crystal & symmetry & system & functional & remark & substitution energy E_sub [eV] \\
\hline
1T-NbS2 & - & Zn_{Nb} center, sublattice concentration 1/9 & rev-vdW-DF2 & doubtful: it includes the strain energy of another functional's geometry & 2.84 \\
Pd5Pt & P-6m2, no. 187 & Cd_{Pd} center (site 2 of 3), sublattice concentration 1/45 & PET-OMat-S (machine-learned potential) & - & -1.01 \\
Pd2PtSc4Zn & R-3m, no. 166 & Ta_{Sc} center (14-fold site), sublattice concentration 1/16 & PBEsol & - & 1.86 \\
monoclinic wolframite NbO4Sc & - & Hf_{Sc} center, sublattice concentration 1/4 & PET-OMat-S (machine-learned potential) & - & 0.14 \\
CoPSe & Pca21 & As substituting for P, 1 in 8 & PBEsol & - & 0.44 \\
HfPtSe6Zr & P3m1, no. 156 & Sb_{Se} center (site 6 of 6), sublattice concentration 1/24 & vdW-DF3-opt1 & doubtful: it includes the strain energy of another functional's geometry & 0.66 \\
Ga2SnTi5 & Fmmm, no. 69 & In_{Sn} center, sublattice concentration 1/4 & OFR2 & doubtful: it includes the strain energy of another functional's geometry & 0.84 \\
zircon O4ScV & - & Y_{V} center, sublattice concentration 1/6 & LDA & doubtful: it includes the strain energy of another functional's geometry & 2.94 \\